Simulation summary

According to r2SCAN+rVV10 with HSE06 band edges, Cmcm TiSi2(010) on Pm-3m CsHgF3(100) (remark: this method failed a lab check: a barrier's change between two metals on one substrate) has an electron barrier of -0.0918 eV and a hole barrier of 2.42 eV.
According to r2SCAN+rVV10 with HSE06 band edges, the trigonal MgBe2N2(0001)/orthorhombic CaNb2O4(010) heterointerface has a valence offset (film less substrate) of -4.54 eV and a conduction offset (film less substrate) of -1.21 eV.
According to r2SCAN+rVV10, the fcc Pt(100)/orthorhombic Ca2SiO4(100) interface has a shortest distance across of 2.18 Å and an interface dipole of 3.05 eV.
At the r2SCAN+rVV10 level, the cubic PbTe(100)/monoclinic Y2SiO5(10-1) interface shows a work of separation of 0.770 J/m², a shortest distance across of 2.49 Å and an interface dipole of 0.0398 eV.